{"compound": "[Cr(C₆H₄O₂)(H₂O)₄]⁺ in aqueous solution", "system": "octahedral, quartet, ligand bound by 2 phenolic O; ligand, in any protonation state: catecholate", "method": "ωB97M-V/SMD//B3LYP-D4 with no outer waters", "Wiberg bond order from Cr to the ligand's phenolic O": 0.58, "lowest Cr–OH2 Wiberg bond index": 0.26, "WBI_max(Cr–OH₂)": 0.31}